DFT results

At the r²SCAN+rVV10 level, a nickel dopant on a palladium site (NiPd) in Y$_2$RhPd (space group P4/mmm, #123) (on 1 of 8 sublattice sites) shows a ΔE$_{sub}$ of 1.24 eV.

According to r2SCAN, TaRh (100) (space group Pmma, #51) (d$_{slab}$ = 20.4 Å) has an average nearest-neighbour interatomic distance of 2.698 Å, a vertical distance between the film's topmost and bottommost nuclei of 18.36 Å and a closest atom–atom distance of 2.625 Å.

At the PBE0 level, In$_2$SnO$_5$ (space group Cmcm, #63) shows a calculated widest DOS gap near the Fermi level E$_F$ of 3.709 eV and a calculated energy gap between occupied and unoccupied states of 3.709 eV.

At the PBEsol level, AgCu (space group P4/nmm) shows a formation enthalpy of 0.04 eV/atom.

According to HISS, Ba$_4$CuAu$_2$ (space group C2/m, #12) has a calculated E$_g$ of 0.00 eV.

According to rVV10, Ir substituting for Pt in 1T-PtSe2 (space group P-3m1) (1 in 18) has a density of states N(E) averaged over approximately E$_F$ ± 0.4 eV of 0.264 states/eV per atom.

At the vdW-DF2 level, D019 WIr$_3$ (space group P6$_3$/mmc, #194) shows a calculated E$_g$ of 0.00 eV.

At the r²SCAN+rVV10 level, a two-dimensional crystal of CoSe (space group R$\bar{3}$m, #166) (N = 4 layers) shows a density of states N(E) averaged over approximately E$_F$ ± 0.2 eV of 0.879 states/eV per atom.

According to WC, Nb$_6$Mo$_6$Pb$_2$SiGe (space group R3, #146) has a density of states N(E) averaged over approximately E$_F$ ± 0.4 eV of 0.495 states/eV per atom.

At the HSE06 level, Y$_2$LuScO$_6$ (010) (space group P2$_1$/c, #14) (d$_{slab}$ = 8.2 Å) shows an E$_{vac}$ − E$_{VBM}$ of 6.52 eV.

According to HSE06, a scandium dopant on a magnesium site (ScMg) (site 2 of 2) in MgBiO$_3$ (space group R3, #146) (on 1 of 8 sublattice sites) has a calculated energy gap between occupied and unoccupied states of 0.000 eV.

According to PBEsol+SOC, a (0001)-oriented film of Fe$_2$Co$_2$Ge (approximately 12 Å thick, indexed in the unit cell of the ordered structure) has a total magnetic moment per atom of 1.51 μB per atom.

At the r²SCAN+SOC level, Ti$_3$Ga (111) (space group Pm$\bar{3}$m, #221) (d$_{slab}$ = 6.9 Å) shows a density of states N(E) averaged over approximately E$_F$ ± 0.2 eV of 1.730 states/eV per atom.

According to PBEsol, Zr$_4$N$_4$TeSe (space group C2/m, #12) has a density of states N(E) averaged over approximately E$_F$ ± 0.4 eV of 0.067 states/eV per atom and a mixing energy relative to Zr$_2$N$_2$Se and Zr$_2$N$_2$Te in the P63/mmc structure of 17.91 meV/atom.

At the PBEsol level, HfPd$_3$Al$_2$ (space group P$\bar{3}$m1, #164) shows a formation enthalpy of -0.83 eV/atom.

According to rev-vdW-DF2, Ta$_2$Ga$_2$O$_2$BrCl$_7$ (space group P1, #1) has a D$_{calc}$ of 4.360 g/cm3, an average nearest-neighbour interatomic distance of 2.351 Å, a lattice parameter a of 6.525 Å, a b lattice parameter of 7.745 Å, a unit-cell edge length c of 8.101 Å and an average nearest-neighbor distance for chlorine atoms of 2.391 Å.